With GGA-PBEsol, we obtain for Na₂NbO₆Ta in #6 (remark: doubtful) a hole mass (harmonic mean over directions) of 1.630 m_e.

Calculations on Ba₃N₂O₁₂Si₆ in #147 (+1% uniaxial strain along [1-100]) with r²SCAN (remark: doubtful) yield a hole mass (harmonic mean over directions) of 1.929 m_e.